Calculated properties

V_N–H pair near the Si3N4/GaN heterointerface on the polar faces, 1.5 Å into amorphous Si3N4 from interface 1 (Ga face, (0001), of GaN) by HSE06 hybrid DFT (remark: one site in one model; the passivant doesn't stay bonded at the defect; the defect moves or rebonds away from this site; this method missed its lab check) -> (+2/0) charge transition level above the VBM of GaN 1.58 eV
an N vacancy with added H near the interface of SiO2 on GaN(1-100), 0.5 Å into the GaN from interface 1 by HSE06 hybrid DFT (remark: one site in one model; includes a wider rearrangement of the stack; its depth differs with its charge; this method missed its lab check) -> (+2/+1) charge transition level above the VBM of GaN 2.40 eV, (+1/0) charge transition level above the VBM of GaN 2.49 eV